compound, symmetry, case, method, remark, result
NbAl3, I4/mmm, "D022 structure, under a constant hydrostatic tension of 2 GPa, in tension along [100], other stresses relaxed, stress and strain counted from the hydrostatic state", RPBE, past the first instability in r2SCAN, Cauchy stress at 15% tensile strain 19.5 GPa; Cauchy stress at 15.6% tensile strain 19.2 GPa; Cauchy stress at 16.2% tensile strain 18.4 GPa; Cauchy stress at 17.5% tensile strain 13.5 GPa
tetragonal vanadium trialuminide, I4/mmm, "D0₂₂-type, tensile strain along [110] with all other stress components relaxed", GGA-PBEsol, -, Cauchy stress at 1% tensile strain 2.87 GPa; Cauchy stress at 2.5% tensile strain 6.71 GPa; Cauchy stress at 5% tensile strain 12.0 GPa; Cauchy stress at 7.5% tensile strain 16.2 GPa; Cauchy stress at 10% tensile strain 19.3 GPa; Cauchy stress at 12.5% tensile strain 21.7 GPa